Task: estimate the transition-state theory on optB88-vdW//r2SCAN+rVV10 result for the reaction [S]* + MoCp2H2 → H* + [S]MoH(C5H5)2* (MoCp2H2 = bis(cyclopentadienyl)dihydridomolybdenum) at a full inhibitor layer of butanethiol (bound by BuSH → C4H9* + S* + ½ H2; 2.7 per nm²) on clean W(110) (1.48 nm² supercell, gas pressure 10 Pa) (remark: not checked against measurements; a spectator ligand has slipped on or left its metal; with estimated vibrations).
Answer: log10[k(250 °C)/s⁻¹] for the adsorbed precursor state reacting -12.0

Q: What does transition-state theory on ωB97M-V//r2SCAN+rVV10 give for the reaction O-H* + Hf(OtBu)4 → O-Hf(OtBu)3* + tBuOH (Hf(OtBu)4 = tetrakis(tert-butoxo)hafnium) at a full inhibitor layer of butylphosphonic acid (bound by BuPO3H2 + OH* → PC4H10O3* + H2O; 3.3 per nm²) on OH-terminated amorphous HfO₂ (6.7 OH nm⁻²) (1.19 nm² supercell, gas pressure 10 Pa) (remark: not checked against measurements; crowded by its periodic images; from a constrained structure, not a true saddle; one patch of a glass that a learned potential made; other bonds change too; with estimated vibrations)?
A: The log10[k(250 °C)/s⁻¹] for the adsorbed precursor state reacting is -54.2.

Task: estimate the transition-state theory on optB88-vdW//r2SCAN+rVV10 result for the reaction O-[C4H12NSi]* + MoCl5 → O-MoCl4* + [C4H12NSi]Cl at a full inhibitor layer of bis(dimethylamino)dimethylsilane (bound by SiMe2(NMe2)2 + H* → SiC4H12N* + C2H7N; 2.1 per nm²) on OH-terminated amorphous SiO₂ (4.1 OH nm⁻²) (1.45 nm² supercell, gas pressure 10 Pa) (remark: not checked against measurements; one patch of a glass that a learned potential made; the slab has a lower form; with estimated vibrations).
Answer: log10[k(400 °C)/s⁻¹] for the adsorbed precursor state reacting -6.0

Task: estimate the transition-state theory on HSE06-D3(BJ)//r2SCAN+rVV10 result for the reaction [C2H2N3]* + Ru(EtCp)2 → EtCp* + [C2H2N3]Ru(EtCp) (Ru(EtCp)2 = bis(ethylcyclopentadienyl)ruthenium) at a full inhibitor layer of 1,2,4-triazole (bound by triazole + NH2* → C2H2N3* + NH3; 3.4 per nm²) on a-Si₃N₄ with 4.3 NH₂/nm² and 4.3 NH/nm² (1.16 nm² supercell, gas pressure 10 Pa) (remark: not checked against measurements; from a constrained structure, not a true saddle; its edge-sharing tetrahedra may be unusually reactive; one patch of a glass that a learned potential made; the slab has a lower form; with estimated vibrations).
Answer: log10[k(250 °C)/s⁻¹] for the adsorbed precursor state reacting -38.2